DFT (r2SCAN) predicts that the (110) surface of cubic TaW2Mo [Fm-3m] (thickness t = 4.5 Å) has a work function Φ of 4.54 eV.

PET-MAD-S 1.6+D3(BJ) (machine-learned potential) gives a 2D sheet of monoclinic ZrTeS4 [C2/m] (5-layer) a cleavage energy Ecl of 0.36 J/m².